Simulation summary

beryllium silicon nitride (BeSiN2) in Pca21, #29, F_{i} center | the study of a defect (r2SCAN, against HSE06's band edges) | ΔEf of the defect at midgap under optimal growth conditions for its formation 6.34 eV | formation energy of interstitial F at mid-gap, referenced to elemental F 2.04 eV
Sn2GeS3 in Pnma | HSEsol | E_f -0.4 eV/atom
Sb9Te in R-3m, #166 | r2SCAN+rVV10 | magnetization M 0.0 μ_B/atom
MnTaN in P4/nmm, #129 | r²SCAN | max. atomic moment 2.95 μB | volume magnetization μ0M 0.00 T | magnitude of the spin polarization at the Fermi level 0.00 % | FM stabilisation energy against the most favourable competing order -73 meV per magnetic atom
LiBa2AgTe2F2 in Pccm, #49 | r²SCAN | density 5.68 g/cm3 | decomposition energy (negative if stable) 24 meV per atom | atomisation energy per atom 4.25 eV/atom
KSnSiP2 in C2/m | HSE | computed energy band gap 1.7 eV
CoO2 in Fd-3m | r²SCAN | E_f -1.0 eV/atom
KRe8Te8Se8Cl31 in P1, #1 | DD-r2SCANH with spin-orbit coupling | computed energy band gap 2.4 eV
Ag6BiO8(CO3) in Cc | r²SCAN (remark: the magnetic order is undecided) | max. atomic moment 0.11 μB | volume magnetization μ0M 0.03 T | magnitude of the spin polarization at the Fermi level 13 % | FM stabilisation energy against the most favourable competing order 12 meV per magnetic atom
LiMgCdAlTe4 in I-4, #82 | HSE06+D3 | magnetization M 0.0 μ_B/atom
CsTlF3 in Fm-3m, (111) surface | r2SCAN+rVV10 | ionisation energy 5.2 eV
La2ThSiTe3 in P212121 | r2SCAN+rVV10 | density 7.26 g/cm3 | decomposition energy (negative if stable) 130 meV per atom | atomisation energy per atom 5.31 eV/atom
LaYbTiN3 in C2/c, #15 | HSE | computed minimum direct band gap 1.31 eV
Cu5Be10Co3Ga2O10 (01-11) in P3m1, #156 | r²SCAN (remark: perhaps lowered by a distortion) | surface energy 1.6 J/m^2
cubic lead titanate | r²SCAN | computed minimum direct band gap 1.92 eV
SnF2·H2O in Cm, #8 | r2SCAN+rVV10 | density 3.73 g/cm3 | decomposition energy (negative if stable) 14 meV per atom | atomisation energy per atom 3.87 eV/atom